First-principles data

compound  symmetry  system  method  remark  electron affinity χ [eV]
K2CdSnS4  I-42m  (001) surface, 16.8 Å film  r2SCAN  -  5.52
GaAl2P2Sb  I-4m2  (100) surface, 10.0 Å film  r2SCAN+SOC  -  4.38
GaAlBi2  I-42d  (110) surface, 6.7 Å film  r2SCAN  -  4.36
MgScGa  -  (110)-oriented film, roughly 9 angstroms thick  BEEF-vdW  -  3.90
LaBiO4  -  (001)-oriented film, thickness: approx. 10 Å, indexing: ordered cell  HSE06  -  4.84
AuInTe2  I-42m  (001) surface, 20.7 Å film  PBEsol  -  4.26
RhPCl2  P3m1  free-standing 2D crystal, 2L  vdW-DF2  doubtful  6.61
InAl4P2As3  Imm2  (100) surface, 4.0 Å film  optB86b-vdW  -  3.62
RaS2  C2/c  (010) face, film 9.6 angstroms in thickness  r2SCAN  -  2.33
AlBAs2  P-4m2  (100) surface, 12.8 Å film  HSE06  -  4.48
In2AsBi  I-42d  (110) face, film 4.6 angstroms in thickness  TASK  -  3.04
ordered SrZnGe0.5Sn0.5  P-6m2  (11-20) face, film 4.5 angstroms in thickness  PBEsol  -  2.96